orthorhombic bismuth selenide (space group #62), freestanding sheet, 1 layer by r²SCAN+D4 → EA 4.31 eV